Computed values

intermediate in the gas-phase ligand-exchange reaction Rh(CH2CHCH2)(CO)2 + SiH2Cl2 → RhCl(CO)2 + SiH2ClCH2CHCH2, S = 0, has the new Rh–Cl bond and the Rh–C bond to be cleaved, lacks the other reacting bonds
functional: ωB97X-D3(BJ)
entropy at 298 K and 1 bar relative to the separated reactants: -174.1 J/(mol K)
Rh-Si distance (additional bond between the two reactants): 2.33 Å
Rh-Si Mayer bond order (additional bond between the two reactants): 0.80
total Hirshfeld charge on the first reactant's atoms: 0.40 e